| formula | symmetry | functional | remark | electron effective mass [mₑ] |
|---|---|---|---|---|
| Hf3TiSe8 | P1 | SCAN | - | 1.01 |
| CdLi2Se2SnTe2 | #42 | PBEsol | doubtful | 0.23 |
| Ba2O9Sn2SrTi | #164 | r2SCAN | - | 0.83 |
| Lu2O7Sn2 | #12 | vdW-DF | - | 0.38 |
| Au2Br4Cs5Rb | #5 | r2SCAN | doubtful | 1.13 |
| Ba2SCl2 | P-3m1 | rVV10 | - | 0.64 |
| AsBaN4P | #9 | r2SCAN | - | 0.64 |
| As4GeMg2Si | #82 | LDA | - | 0.50 |
| Cu2GaInO16W4 | #5 | r2SCAN | doubtful | 1.90 |
| CsRbIn2Cl6 | Cm | PBEsol | - | 1.32 |
| BiAsTe3 | P21/m | LDA | - | 0.16 |
| HgAsP | R3m | r2SCAN | doubtful | 0.25 |
| Mg2Se5TeZn4 | #143 | PBEsol | - | 0.12 |
| CsKLi2Te4Zr | #3 | r2SCAN | doubtful | 1.19 |
| Al3As2InSb2 | #6 | LDA | - | 0.13 |
| Ag2SiTe4Zn | #82 | r2SCAN | - | 0.11 |
| BiGaK2O4 | #10 | r²SCAN+rVV10 | - | 0.61 |
| CdGeS4Tl2 | #121 | r²SCAN+SOC | - | 0.45 |
| As2S2Se | #166 | rev-vdW-DF2 | - | 0.16 |
| BrCl2I3Rb6 | #5 | PBEsol | - | 0.36 |
| CdMg5S4Te2 | P3m1 | SCAN | - | 0.26 |
| GaSScSe2TeZn | #1 | r2SCAN | - | 0.79 |
| HfMoO6V2 | #146 | r²SCAN+D3(BJ) | doubtful: the gap is so narrow that the bands may be inverted | 4.70 |
| SbInSe3 | R3c | LDA | doubtful | 0.51 |